r2SCAN+U shifted to the HSE06 gap run on SrMn(AsO4)2 in C2/m finished: direct-transition absorption onset at α = 1 × 10⁴ cm⁻¹ = 3.77 eV, calculated absorption onset relative to the band gap = 0.30 eV, direct-transition absorption onset at α = 10 × 10⁴ cm⁻¹ = 4.03 eV, direct absorption coefficient at 589 nm = 0.00 per μm, ideal solar cell efficiency η (thickness L = 0.5 μm, direct absorption) = 0.5 %
r2SCAN+U shifted to the HSE06 gap run on MnIn2F4 in I4/mmm finished: direct-transition absorption onset at α = 1 × 10⁴ cm⁻¹ = 3.21 eV, calculated absorption onset relative to the band gap = 0.10 eV, direct-transition absorption onset at α = 10 × 10⁴ cm⁻¹ = 3.87 eV, direct absorption coefficient at 589 nm = 0.00 per μm, ideal solar cell efficiency η (thickness L = 0.5 μm, direct absorption) = 2.5 %
r2SCAN+rVV10 shifted to the HSE06 gap run on C12H11Cl2HgNOS in P-1 finished: direct-transition absorption onset at α = 1 × 10⁴ cm⁻¹ = 3.78 eV, calculated absorption onset relative to the band gap = 0.15 eV, direct-transition absorption onset at α = 10 × 10⁴ cm⁻¹ = 3.94 eV, direct absorption coefficient at 589 nm = 0.00 per μm, ideal solar cell efficiency η (thickness L = 0.5 μm, direct absorption) = 0.4 %
r2SCAN shifted to the HSE06 gap run on δ-TaON finished: direct-transition absorption onset at α = 1 × 10⁴ cm⁻¹ = 3.07 eV, calculated absorption onset relative to the band gap = 0.43 eV, direct-transition absorption onset at α = 10 × 10⁴ cm⁻¹ = 3.28 eV, direct absorption coefficient at 589 nm = 0.00 per μm, ideal solar cell efficiency η (thickness L = 0.5 μm, direct absorption) = 3.1 %
r2SCAN shifted to the HSE06 gap run on ScMoO4Cl in C2/m finished: direct-transition absorption onset at α = 1 × 10⁴ cm⁻¹ = 4.58 eV, calculated absorption onset relative to the band gap = 0.07 eV, direct-transition absorption onset at α = 10 × 10⁴ cm⁻¹ = 4.91 eV, direct absorption coefficient at 589 nm = 0.00 per μm, ideal solar cell efficiency η (thickness L = 0.5 μm, direct absorption) = 0.0 %
r2SCAN shifted to the HSE06 gap run on BaAgF4 in I4/mcm finished: direct-transition absorption onset at α = 1 × 10⁴ cm⁻¹ = 3.17 eV, calculated absorption onset relative to the band gap = 0.10 eV, direct-transition absorption onset at α = 10 × 10⁴ cm⁻¹ = 3.17 eV, direct absorption coefficient at 589 nm = 0.00 per μm, ideal solar cell efficiency η (thickness L = 0.5 μm, direct absorption) = 0.5 %
r2SCAN+rVV10 shifted to the HSE06 gap run on Si5H8Cl4 in I-4 finished: direct-transition absorption onset at α = 1 × 10⁴ cm⁻¹ = 4.71 eV, calculated absorption onset relative to the band gap = 0.04 eV, direct-transition absorption onset at α = 10 × 10⁴ cm⁻¹ = 5.33 eV, direct absorption coefficient at 589 nm = 0.00 per μm, ideal solar cell efficiency η (thickness L = 0.5 μm, direct absorption) = 0.0 %
r2SCAN shifted to the HSE06 gap run on KCd4V3O12 in Cc finished: direct-transition absorption onset at α = 1 × 10⁴ cm⁻¹ = 4.26 eV, calculated absorption onset relative to the band gap = 0.30 eV, direct-transition absorption onset at α = 10 × 10⁴ cm⁻¹ = 4.63 eV, direct absorption coefficient at 589 nm = 0.00 per μm, ideal solar cell efficiency η (thickness L = 0.5 μm, direct absorption) = 0.0 %
r2SCAN shifted to the HSE06 gap run on K3NiO2 in P41212 finished: direct-transition absorption onset at α = 1 × 10⁴ cm⁻¹ = 3.93 eV, calculated absorption onset relative to the band gap = 1.23 eV, direct-transition absorption onset at α = 10 × 10⁴ cm⁻¹ = 4.29 eV, direct absorption coefficient at 589 nm = 0.00 per μm, ideal solar cell efficiency η (thickness L = 0.5 μm, direct absorption) = 0.4 %
r2SCAN+rVV10 shifted to the HSE06 gap run on KNaBeBr4 in P21/m finished: direct-transition absorption onset at α = 1 × 10⁴ cm⁻¹ = 5.77 eV, calculated absorption onset relative to the band gap = 0.15 eV, direct-transition absorption onset at α = 10 × 10⁴ cm⁻¹ = 6.75 eV, direct absorption coefficient at 589 nm = 0.00 per μm, ideal solar cell efficiency η (thickness L = 0.5 μm, direct absorption) = 0.0 %
r2SCAN+U shifted to the HSE06 gap run on NaSrCrF6 in P21/c finished: direct-transition absorption onset at α = 1 × 10⁴ cm⁻¹ = 6.11 eV, calculated absorption onset relative to the band gap = 0.18 eV, direct-transition absorption onset at α = 10 × 10⁴ cm⁻¹ = 8.63 eV, direct absorption coefficient at 589 nm = 0.00 per μm, ideal solar cell efficiency η (thickness L = 0.5 μm, direct absorption) = 0.0 %
r2SCAN shifted to the HSE06 gap run on SnF4 in I41/a finished: direct-transition absorption onset at α = 1 × 10⁴ cm⁻¹ = 5.80 eV, calculated absorption onset relative to the band gap = 0.06 eV, direct-transition absorption onset at α = 10 × 10⁴ cm⁻¹ = 6.50 eV, direct absorption coefficient at 589 nm = 0.00 per μm, ideal solar cell efficiency η (thickness L = 0.5 μm, direct absorption) = 0.0 %